Calculated properties

formula & symmetry & theory & volume per atom [A^3/atom] \\
\hline
V2W4CN5 & P3m1 & DFT-r2SCAN & 10 \\